We ran LAK on r²SCAN geometries on a Zn atom (bonded to 5 O; to 4 O without the defect; 2.84 Å from the defect) at interstitial H (charge -1; as a hydroxyl; nearest metals Ga at 2.5 Å, Zn at 2.6 Å, Zn at 2.8 Å, Zn at 2.8 Å and Ga at 3.1 Å) in amorphous GaZnO_x (Ga/Zn = 1/1) (remark: such values missed their lab check; a learned potential made the glass; metals trap two of the electrons; includes a lasting rearrangement of the glass; the sign means little, as η is near 1) and found that its C_Q(⁶⁷Zn) is 22.9 MHz. When Ga vacancy near the pseudomorphic Al0.5Ga0.5N/GaN(0001) interface (in GaN, 1.6 Å from interface 2 (GaN (000-1), N face, against Al0.5Ga0.5N), 4 N neighbours) is calculated with HSE06 (remark: one site in one model; this method missed its lab check), the -1/-2 CTL relative to the Al0.5Ga0.5N VBM is 2.08 eV, the E_C − E_t (-1/-2, Al0.5Ga0.5N) is 2.07 eV, the -2/-3 CTL relative to the GaN VBM is 2.23 eV, the E_C − E_t (-2/-3, GaN) is 0.98 eV, the -2/-3 CTL relative to the Al0.5Ga0.5N VBM is 2.54 eV and the E_C − E_t (-2/-3, Al0.5Ga0.5N) is 1.60 eV. When aniline adsorbed on zinc-blende ZnS(110), with one H2S for each top Zn, a third of them split into SH and H (coverage 0.82 per nm², intact) is calculated with RPBE-D3//r²SCAN+rVV10 (remark: not checked against measurements; at best metastable, as a reacted form is lower in r2SCAN+rVV10), the E_ads (negative for stable adsorption) is -0.57 eV. We ran HISS + one-dimensional multiphonon theory with HSE06 coupling on Li_Be in bromellite (beryllium oxide) (M_tot = 2 μ_B at q = +1, M_tot = 1 μ_B at q = 0) (remark: such values missed their lab check badly, and real capture can be far faster) and found that its hole-capture cross section of the 0 charge state at 300 K, direct multiphonon process is 5.5e-17 cm². We ran PBEsol on rescaled r²SCAN geometries on a free-standing 1.52 nm diameter [100] nanowire of cubic OsSi (osmium monosilicide) (Pm-3m) (modeled as a periodic Os21Si21 cell of 42 atoms) (remark: this method missed its lab check on elements' work functions) and found that its work function is 4.80 eV. We ran PBEsol ΔSCF on r²SCAN+rVV10 geometries on a Si atom (bonded to 2 C and 2 Cl) of intact adsorbed SiMe2Cl2 on bare Ir(111) slab (surface coverage 0.98 nm⁻²) (remark: its lab check passed, but had no case like this; at best metastable, as a reacted form is lower) and found that its Si 2p3/2 core-level binding energy (CLBE, Fermi-level reference, aligned to one measured peak) is 101.52 eV. When Ir_In in InP (indium phosphide) (global-minimum configuration found for each charge state) is calculated with HSE06 (remark: the spin is unsure), the ΔE^f (q = 0, hydrostatic, ΔV/V_0 = -1.5%) is -108 meV, the ΔE^f (q = 0, hydrostatic, ΔV/V_0 = +1.5%) is 104 meV, the change in defect formation energy at -2% biaxial strain in the (001) plane, most favorable orientation, charge state 0 is -209 meV, the change in defect formation energy at +2% biaxial strain in the (001) plane, most favorable orientation, charge state 0 is -2 meV, the change in defect formation energy at -1% strain under uniaxial stress along [110] for charge state 0, most favorable orientation is -61 meV and the change in defect formation energy at +1% strain under uniaxial stress along [110] for charge state 0, most favorable orientation is -1 meV. When Si_i in magnesium aluminate spinel (Fd-3m) is calculated with r²SCAN with HSE06 band edges (remark: a lower state may be missing; the guest may have taken a host atom's site; an unsure finite-size correction; the host's gap may be too narrow), the (+4/+2) CTL above the VBM is 4.53 eV and the (+4/+2) CTL below the CBM is 2.65 eV. We ran ωB97M-V/C-PCM//B3LYP-D4 on the aqueous cleavage of the Si-O bond of SiF3-OSn(OH)3 (a cluster model of a silicate of Sn) by HF2⁻ (3 further explicit waters, etchant at 1 mol/L, a second alternative to the lowest path found, associative path) (remark: this method missed its lab check; the metal has fewer neighbors than in many solids, so may react far more easily than its film; the metal may hold too few waters; forms with a further bridge, which can be much lower, were left out) and found that its overall free-energy barrier ΔG‡ (25 °C, largest climb from the reactants or any earlier minimum) is 45.8 kJ/mol. We ran PBEsol on HSE06 geometries on the Hf_La-Hf_La associate in A-lanthanum oxide (charge -1, spin 1/2, about C1 symmetry, nucleus: La with 7 O at 2.29 to 2.66 Å, 6.62 Å from the atom with the most spin) (remark: this charge is never the stable one; the cell is far too small for this state; the isotropic part lacks core polarization) and found that its A_iso(¹³⁹La) is 25.3 MHz and its lanthanum-139 axial hyperfine parameter b (with A∥ = a + 2b) is -0.39 MHz. We ran r²SCAN with HSE06 band edges on P_i in tetragonal ZrSiO4 (zirconium silicate) (I4_1/amd) (remark: a lower state may be missing; the guest may have taken a host atom's site) and found that its max. stable charge state q is 5 e. We ran r2SCAN on hydrogen interstitial (H_i) in a-In-Sn-Zn-O with In:Sn:Zn = 4:1:1 (averaged over O sites coordinated by 4 In) (remark: a learned potential made the glass; not checked against measurements) and found that its energy relative to the average O site, charge +1 is 0.10 eV.